Simulation summary

| crystal | space group | functional | result |
|---|---|---|---|
| SrInAsO | P63mc | DFT-r2SCAN | electrons per atom (filled shells, In 5s) 0.9; band centre from the valence band top (filled shells, In 5s) -5.84 eV; electrons per atom (filled shells, In 5p) 1.5; band centre from the valence band top (filled shells, In 5p) -4.07 eV; electrons per atom (filled shells, As 4s) 1.6; band centre from the valence band top (filled shells, As 4s) -10.17 eV |
| SnPd5Ca2Ge2 | P4/mbm, #127 | DFT-r2SCAN | electrons per atom (filled shells, Pd 4d) 9.4; band centre from the Fermi level (filled shells, Pd 4d) -3.46 eV; electrons per atom (filled shells, Sn 5s) 1.4; band centre from the Fermi level (filled shells, Sn 5s) -8.09 eV; electrons per atom (filled shells, Sn 5p) 2.8; band centre from the Fermi level (filled shells, Sn 5p) -3.46 eV |
| tetragonal spinel Zn2GeO4 | - | DFT-r2SCAN | electrons per atom (filled shells, O 2p) 5.2; band centre from the valence band top (filled shells, O 2p) -3.16 eV |
| AgNi5Te8 | F-43m | DFT-r2SCAN | electrons per atom (filled shells, Te 5p) 4.3; band centre from the Fermi level (filled shells, Te 5p) -3.72 eV |
| NiTeSe4 | C2/m, #12 | r2SCAN+rVV10 | electrons per atom (filled shells, Ni 3d) 8.6; band centre from the Fermi level (filled shells, Ni 3d) -2.83 eV; electrons per atom (filled shells, Te 5s) 1.9; band centre from the Fermi level (filled shells, Te 5s) -11.91 eV; electrons per atom (filled shells, Te 5p) 3.3; electrons per atom (filled shells, Se 4p) 4.4 |
| PuAu2Zn3 | P6/mmm | DFT-r2SCAN | electrons per atom (filled shells, Zn 3d) 10; band centre from the Fermi level (filled shells, Zn 3d) -7.66 eV |
| AgSc2Y6 | P42/mnm, #136 | DFT-r2SCAN | electrons per atom (filled shells, Y 4d) 2.1; band centre from the Fermi level (filled shells, Y 4d) -0.99 eV; electrons per atom (filled shells, Sc 3d) 1.7; band centre from the Fermi level (filled shells, Sc 3d) -0.75 eV; electrons per atom (filled shells, Ag 4d) 9.7; band centre from the Fermi level (filled shells, Ag 4d) -4.97 eV |
| pabstite (SnBaSi3O9) | - | DFT-r2SCAN | electrons per atom (filled shells, Ba 5p) 5.9; band centre from the valence band top (filled shells, Ba 5p) -10.31 eV; electrons per atom (filled shells, Sn 5s) 0.6; band centre from the valence band top (filled shells, Sn 5s) -7.04 eV; electrons per atom (filled shells, Sn 5p) 0.9; band centre from the valence band top (filled shells, Sn 5p) -4.35 eV |
| FeMn4C2 | C2, #5 | DFT-r2SCAN | electrons per atom (filled shells, Mn 3d) 5.6; band centre from the Fermi level (filled shells, Mn 3d) -2.89 eV; electrons per atom (filled shells, Fe 3d) 6.6; band centre from the Fermi level (filled shells, Fe 3d) -2.84 eV; electrons per atom (filled shells, C 2p) 3.6; band centre from the Fermi level (filled shells, C 2p) -4.96 eV |
| Cu2LuGdO2S2 | P4mm, #99 | DFT-r2SCAN | electrons per atom (filled shells, S 3p) 4.9; band centre from the valence band top (filled shells, S 3p) -3.91 eV |
| In3Ni4La2 | Cmce, #64 | DFT-r2SCAN | electrons per atom (filled shells, In 5s) 1.1; band centre from the Fermi level (filled shells, In 5s) -6.01 eV; electrons per atom (filled shells, In 5p) 2.3; band centre from the Fermi level (filled shells, In 5p) -2.70 eV |
| Pd12Zr3Sc | P4/mmm, #123 | DFT-r2SCAN | electrons per atom (filled shells, Sc 3d) 1.7; band centre from the Fermi level (filled shells, Sc 3d) -2.85 eV; electrons per atom (filled shells, Zr 4d) 2.8; band centre from the Fermi level (filled shells, Zr 4d) -3.42 eV; electrons per atom (filled shells, Pd 4d) 9.3; band centre from the Fermi level (filled shells, Pd 4d) -3.39 eV |
| Ta2CdRa3O9 | P-3m1, #164 | DFT-r2SCAN | electrons per atom (filled shells, Cd 4d) 10; band centre from the valence band top (filled shells, Cd 4d) -6.19 eV; electrons per atom (filled shells, Ta 5d) 2.4; band centre from the valence band top (filled shells, Ta 5d) -3.04 eV; electrons per atom (filled shells, O 2p) 5.1; band centre from the valence band top (filled shells, O 2p) -1.68 eV |
| Sn4Ti5 | P63/mcm, #193 | DFT-r2SCAN | electrons per atom (filled shells, Ti 3d) 3.0; band centre from the Fermi level (filled shells, Ti 3d) -1.43 eV; electrons per atom (filled shells, Sn 5s) 1.4; band centre from the Fermi level (filled shells, Sn 5s) -7.89 eV; electrons per atom (filled shells, Sn 5p) 3.0; band centre from the Fermi level (filled shells, Sn 5p) -3.02 eV |
| Ga5Rh2Y | Immm, #71 | DFT-r2SCAN | electrons per atom (filled shells, Y 4d) 1.9; band centre from the Fermi level (filled shells, Y 4d) -2.53 eV; electrons per atom (filled shells, Rh 4d) 8.4; band centre from the Fermi level (filled shells, Rh 4d) -2.91 eV; electrons per atom (filled shells, Ga 4s) 1.0; band centre from the Fermi level (filled shells, Ga 4s) -6.88 eV |
| Sn2Pd4Sr3 | C2/m, #12 | DFT-r2SCAN | electrons per atom (filled shells, Pd 4d) 9.5; band centre from the Fermi level (filled shells, Pd 4d) -2.89 eV; electrons per atom (filled shells, Sn 5s) 1.5; band centre from the Fermi level (filled shells, Sn 5s) -7.54 eV; electrons per atom (filled shells, Sn 5p) 3.3; band centre from the Fermi level (filled shells, Sn 5p) -2.50 eV |
| SnRbIO6 | P6322, #182 | DFT-r2SCAN | electrons per atom (filled shells, Rb 4p) 6.0; band centre from the valence band top (filled shells, Rb 4p) -7.61 eV; electrons per atom (filled shells, Sn 5s) 0.7; band centre from the valence band top (filled shells, Sn 5s) -6.17 eV; electrons per atom (filled shells, Sn 5p) 0.9; band centre from the valence band top (filled shells, Sn 5p) -3.64 eV |
| CuPt5W4 | P4/mmm, #123 | DFT-r2SCAN | electrons per atom (filled shells, W 5d) 4.9; band centre from the Fermi level (filled shells, W 5d) -3.33 eV; electrons per atom (filled shells, Pt 5d) 8.8; band centre from the Fermi level (filled shells, Pt 5d) -4.48 eV; electrons per atom (filled shells, Cu 3d) 9.7; band centre from the Fermi level (filled shells, Cu 3d) -2.46 eV |
| ScAu2In | P4/mmm | DFT-r2SCAN | electrons per atom (filled shells, Sc 3d) 1.9; band centre from the Fermi level (filled shells, Sc 3d) -2.84 eV; electrons per atom (filled shells, Au 5d) 9.6; band centre from the Fermi level (filled shells, Au 5d) -5.17 eV; electrons per atom (filled shells, In 5s) 1.4; band centre from the Fermi level (filled shells, In 5s) -5.50 eV |
| ScTaC2 | R-3m | DFT-r2SCAN | electrons per atom (filled shells, Sc 3d) 1.8; electrons per atom (filled shells, Ta 5d) 3.5; electrons per atom (filled shells, C 2p) 3.4; band centre from the Fermi level (filled shells, C 2p) -2.93 eV |
| AcCN2F | P21/m, #11 | DFT-r2SCAN | electrons per atom (filled shells, Ac 6d) 1.0; band centre from the valence band top (filled shells, Ac 6d) -4.01 eV; electrons per atom (filled shells, Ac 5f) 0.4; band centre from the valence band top (filled shells, Ac 5f) -3.59 eV; electrons per atom (filled shells, C 2p) 1.9; band centre from the valence band top (filled shells, C 2p) -4.59 eV |
| In16Fe3Y4 | P4/mmm, #123 | DFT-r2SCAN | electrons per atom (filled shells, Y 4d) 2.3; band centre from the Fermi level (filled shells, Y 4d) -2.34 eV; electrons per atom (filled shells, Fe 3d) 6.8; band centre from the Fermi level (filled shells, Fe 3d) -2.64 eV; electrons per atom (filled shells, In 5s) 1.1; band centre from the Fermi level (filled shells, In 5s) -5.88 eV |
| Cu6OF11 | P1, #1 | DFT-r2SCAN | electrons per atom (filled shells, Cu 3d) 9.1; band centre from the valence band top (filled shells, Cu 3d) -2.23 eV; electrons per atom (filled shells, O 2p) 5.0; band centre from the valence band top (filled shells, O 2p) -2.53 eV; electrons per atom (filled shells, F 2p) 5.7; band centre from the valence band top (filled shells, F 2p) -4.47 eV |
| Ga2PdSrGe | Imm2, #44 | DFT-r2SCAN | electrons per atom (filled shells, Ge 4s) 1.4; band centre from the Fermi level (filled shells, Ge 4s) -8.85 eV; electrons per atom (filled shells, Ge 4p) 3.1; band centre from the Fermi level (filled shells, Ge 4p) -2.99 eV |